First-principles data

## AlB2-type TiB₂, [112̄0] axis strained uniaxially by -1.5%
DFT-HSE06 results
calculated VBM–CBM gap: 0.00 eV
experimental value: unstrained TiB2 (P6/mmm): band gap = 0 eV (a metal, no gap)

## LaInSeS in Pm
DFT-PBEsol results
bulk modulus B: 62 GPa

## orthorhombic Rh₂CuTi₃ in Cmmm
DFT-r2SCAN results
density: 7.844 g/cm^3
mean nearest-neighbor separation: 2.647 Å
unit-cell parameter a: 4.373 Å
b lattice parameter: 13.23 Å
c-axis length: 3.022 Å
average Ti-site bond length (8 nearest neighbors): 2.666 Å

## monoclinic Cu₂Sc₂STe₃ in C2, ε_biax = +1.5% in the (100) plane
DFT-r2SCAN results
unit-cell parameter a: 13.64 Å
b lattice parameter: 4.493 Å
c-axis length: 6.531 Å
density: 5.508 g/cm^3
mean nearest-neighbor separation: 2.464 Å
minimum first-shell distance around S: 2.262 Å